Simulation summary

| formula | symmetry | case | method | result |
|---|---|---|---|---|
| Sc4RuIr3 | #139 | Hf-on-Sc substitution, sublattice concentration 1/16 | GGA-PBEsol | density of states N(E) averaged over approximately EF ± 0.4 eV 0.263 states/eV per atom |
| Ca5Pd4Ag | #123 | (101) surface, 10.3 Å slab | r2SCAN+SOC | density of states N(E) averaged over approximately EF ± 0.2 eV 0.446 states/eV per atom |
| InAl3AsSb3 | #38 | neutral vacancy on the Al sublattice (next to 1 As and 3 Sb), cell size N_atoms = 32 | r2SCAN+rVV10 | computed widest gap in the density of states around EF 0.498 eV; computed gap between the highest occupied and lowest unoccupied levels 0.000 eV |
| SrMgAl4 | #191 | (10-10) surface, 4.0 Å slab | GGA-PBEsol | work function φ 4.4 eV |
| LaYCo4 | #47 | Rh-on-Co substitution (site 2 of 2), sublattice concentration 1/16 | GGA-PBEsol | substitution energy E_sub -0.7 eV |
| fcc nickel | - | Mg at a substitutional site, sublattice concentration 1/27 | GGA-PBEsol | unit cell dimension a 3.481 Å; doped-site bond distance d_avg, averaged over the 12 nearest neighbours 2.491 Å; lattice volume change on a per-atom basis 1.507 % |
| Nb3Au2 | #139 | Cu-on-Au substitution, sublattice concentration 1/10 | r²SCAN | unit cell dimension a 3.389 Å; c 15.23 Å; doped-site bond distance d_avg, averaged over the 14 nearest neighbours 2.990 Å; lattice volume change on a per-atom basis -1.124 % |
| La2AlSi | #38 | - | HSE | density of states N(E) averaged over approximately EF ± 0.4 eV 0.674 states/eV per atom |
| Li2MgCl4 | #65 | Zn-on-Mg substitution, sublattice concentration 1/4 | GGA-PBEsol | substitution energy E_sub 2.3 eV |
| Nb2Co2GaSb | #122 | - | sX-LDA | computed smallest direct gap 0.504 eV |
| Fe3Co3Pt2Ni2 | #99 | neutral vacancy on the Fe sublattice (site 2 of 3), relative to the pure elements, supercell of 40 atoms | GGA-PBEsol | formation energy E_f 1.8 eV |
| NbSn | #63 | (001) surface, 11.1 Å slab | r2SCAN+D3(BJ) | work function φ 3.7 eV |